Computed values

formula & case & method & remark & result \\
\hline
[Cu(C6H18N4)]+ (solvent: water) & roughly tetrahedral, singlet, ligand bound by 4 amine N; ligand, in any protonation state: triethylenetetramine & ωB97M-V/SMD//B3LYP-D4 with 12 explicit outer waters & - & Σq_IAO(outer H2O) -0.04 e \\
the reaction N2O* → NO* + N* on Ir(111) precovered with 1.9 (MeCp) per nm² & 1.61 nm² cell & r2SCAN+rVV10//rev-vdW-DF2 & not checked against measurements & reaction energy relative to isolated adsorbed species, without coadsorbate interactions -1.11 eV \\
AsH3 adsorbed at the bare (10-10) facet of GaN & associative (non-dissociative) adsorption at 1.01 nm⁻² & r2SCAN+rVV10 & - & shortest interfacial As-Ga bond, adsorbate As to substrate Ga 2.60 Å; largest As-H bond length change, adsorbed minus free molecule -0.020 Å \\
elementary step HCOOH* → HCO* + OH* over Rh(111) at an (EtCp) precoverage of 1.9 per nm² & periodic surface cell of 1.57 square nanometres & harmonic transition-state theory on r2SCAN+rVV10//rev-vdW-DF2 & the same calculation in rev-vdW-DF2 missed its lab check on clean surfaces' barriers; any barrier to entering the layer is left out; the slab's lower magnetic state isn't used & log₁₀ of the reaction probability per gas-surface collision at 300 °C, without blocking by the layer -0.4 \\